Calculated properties

With r2SCAN meta-GGA, we obtain for AlAm<sub>2</sub>O<sub>6</sub>Ta (space group I4/m) an electron mass m* in the basal (ab) plane of 1.2 m₀ and an electron m* (∥ c) of 0.72 m₀.
With r2SCAN meta-GGA, we obtain for LiS<sub>7</sub>SiY<sub>3</sub> (space group P6<sub>3</sub>) an electron mass m* in the basal (ab) plane of 1.0 m₀ and an electron m* (∥ c) of 0.74 m₀.
With r2SCAN meta-GGA, we obtain for CsSrNp2O7 (space group P4/mmm) an electron mass m* in the basal (ab) plane of 1.8 m₀.
Calculations on Cl<sub>6</sub>PuRa (space group R-3) with r²SCAN+rVV10 yield an electron mass m* in the basal (ab) plane of 46 m₀ and an electron m* (∥ c) of 20 m₀.
With r²SCAN+rVV10, we obtain for Pb(PF6)F (space group P-1) an effective electron mass along a direction 15° from [010] of 0.70 m₀, an electron m* at 4° relative to the a axis of 2.0 m₀ and an electron effective mass in a direction tilted 15 degrees from the perpendicular to the ab plane of 2.7 m₀.
With r²SCAN+rVV10, we obtain for MoTeSe (space group P-3m1) an electron mass m* in the basal (ab) plane of 0.63 m₀ and an electron m* (∥ c) of 0.68 m₀.
Calculations on Cr<sub>2</sub>MnO<sub>8</sub>Sr (space group P-3m1) with r²SCAN+U yield an electron mass m* in the basal (ab) plane of 2.5 m₀ and an electron m* (∥ c) of 4.5 m₀.
Calculations on O<sub>4</sub>TaTi (space group I4<sub>1</sub>md) with r²SCAN+U yield an electron mass m* in the basal (ab) plane of 1.2 m₀ and an electron m* (∥ c) of 2.0 m₀.
With r²SCAN+rVV10, we obtain for Cl<sub>8</sub>In<sub>2</sub>KNa (space group I-4) an electron mass m* in the basal (ab) plane of 0.51 m₀ and an electron m* (∥ c) of 0.65 m₀.
With r²SCAN+rVV10, we obtain for C<sub>23</sub>H<sub>18</sub>Ag<sub>2</sub>N<sub>12</sub> (space group P1) an electron effective mass at 12° from the c axis of 44 m₀.
With r2SCAN meta-GGA, we obtain for BaCuS<sub>3</sub>Sc (space group Cmcm) a m<sub>e</sub>*[100] of 0.42 m₀, an effective electron mass in the b direction of 1.2 m₀ and an electron m* (∥ c) of 1.2 m₀.
With r²SCAN+rVV10, we obtain for CuPu<sub>2</sub>Se<sub>4</sub>Tl (space group Cmcm) a m<sub>e</sub>*[100] of 3.7 m₀, an electron m* (∥ c) of 13 m₀ and an effective electron mass in the b direction of 28 m₀.
Calculations on Sr2Sn(OH)8 (space group P21/c) with r²SCAN+rVV10 yield an effective electron mass in the b direction of 0.44 m₀, an electron eff. mass (3° off the (100) normal) of 0.45 m₀ and an electron effective mass at 3° from the c axis of 0.47 m₀.
With r²SCAN+rVV10, we obtain for CeCsTe<sub>3</sub>Zn (space group Cmcm) a m<sub>e</sub>*[100] of 8.9 m₀ and an electron m* (∥ c) of 18 m₀.
With r2SCAN meta-GGA, we obtain for CoInSe<sub>3</sub>Ti (space group P2<sub>1</sub>/m) an effective electron mass in the b direction of 1.1 m₀, an electron effective mass in a direction tilted 11 degrees from the perpendicular to the ab plane of 2.4 m₀ and an electron m* at 11° relative to the a axis of 5.1 m₀.
With r2SCAN meta-GGA, we obtain for Bi<sub>2</sub>O<sub>6</sub>Zn (space group P-31m) an electron mass m* in the basal (ab) plane of 0.16 m₀ and an electron m* (∥ c) of 0.081 m₀.
Calculations on Cl<sub>6</sub>CrRh (space group C2) with r²SCAN+U+rVV10 yield an electron effective mass along an axis tilted 5 degrees from [101] of 2.0 m₀, an electron effective mass along an axis tilted 6 degrees from [10−1] of 6.7 m₀ and an effective electron mass in the b direction of 7.9 m₀.
Calculations on Ag<sub>2</sub>SSe<sub>2</sub>Te (space group Cmc2<sub>1</sub>) with r²SCAN+rVV10 yield a m<sub>e</sub>*[100] of 0.55 m₀, an electron m* (∥ c) of 1.9 m₀ and an effective electron mass in the b direction of 2.3 m₀.
Calculations on H<sub>6</sub>Li<sub>2</sub>Ru (space group Immm) with r2SCAN meta-GGA yield a m<sub>e</sub>*[100] of 0.16 m₀, an electron m* (∥ c) of 0.65 m₀ and an effective electron mass in the b direction of 1.1 m₀.
With r2SCAN meta-GGA, we obtain for Lu<sub>2</sub>O<sub>2</sub>Se (space group P-3m1) an electron mass m* in the basal (ab) plane of 0.46 m₀ and an electron m* (∥ c) of 0.47 m₀.
With r²SCAN+U, we obtain for triclinic FeVO4 (space group P-1) an electron effective mass along an axis tilted 16 degrees from [1−10] of 15 m₀ and an electron effective mass along an axis tilted 6 degrees from [110] of 23 m₀.
With r²SCAN+rVV10, we obtain for K2NaNpSe4 (space group P2/m) an effective electron mass in the b direction of 1.9 m₀ and a conduction-band effective mass along the [10−1] axis of 4.1 m₀.
Calculations on C<sub>14</sub>H<sub>10</sub>IN (space group Cc) with r²SCAN+rVV10 yield an electron effective mass along an axis tilted 14 degrees from [10−1] of 4.4 m₀, an electron effective mass along an axis tilted 4 degrees from [101] of 5.5 m₀ and an effective electron mass in the b direction of 36 m₀.
Calculations on BeBrF (space group P2<sub>1</sub>/c) with r²SCAN+rVV10 yield an electron m* (∥ c) of 0.39 m₀, an effective electron mass in the b direction of 0.45 m₀ and an electron effective mass perpendicular to the bc plane of 0.48 m₀.
With r²SCAN+U, we obtain for BaNdFe2O5 (space group P4/mmm) an electron mass m* in the basal (ab) plane of 8.3 m₀ and an electron m* (∥ c) of 6.7 m₀.
With r²SCAN+rVV10, we obtain for Br<sub>4</sub>CuZn (space group I-4) an electron mass m* in the basal (ab) plane of 6.7 m₀ and an electron m* (∥ c) of 3.7 m₀.
With r2SCAN meta-GGA, we obtain for β-AsBiO<sub>4</sub> an electron mass m* in the basal (ab) plane of 0.56 m₀ and an electron m* (∥ c) of 0.70 m₀.
Calculations on CsCuS<sub>4</sub> (space group P-1) with r²SCAN+rVV10 yield an electron m* at 7° relative to the a axis of 0.41 m₀, an electron effective mass in a direction tilted 6 degrees from the perpendicular to the ab plane of 1.7 m₀ and an electron effective mass along an axis tilted 17 degrees from [110] of 2.6 m₀.
Calculations on AlCu<sub>2</sub>FeO<sub>4</sub> (space group P-3m1) with r²SCAN+U yield an electron mass m* in the basal (ab) plane of 1.9 m₀.
With r²SCAN+U, we obtain for CrO<sub>6</sub>SnY (space group Cc) an effective electron mass in the b direction of 1.1 m₀, an electron effective mass along an axis tilted 25 degrees from [101] of 1.6 m₀ and an electron effective mass along an axis tilted 8 degrees from [10−1] of 4.2 m₀.
Calculations on Bi<sub>3</sub>I<sub>2</sub>KO<sub>4</sub> (space group Amm2) with r2SCAN meta-GGA yield a m<sub>e</sub>*[100] of 0.41 m₀, an effective electron mass in the b direction of 0.41 m₀ and an electron m* (∥ c) of 3.2 m₀.
With r2SCAN meta-GGA, we obtain for CrLuOS<sub>2</sub> (space group C2/m) an electron effective mass in a direction tilted 10 degrees from the perpendicular to the ab plane of 1.0 m₀, an effective electron mass in the b direction of 1.4 m₀ and an electron m* at 10° relative to the a axis of 2.4 m₀.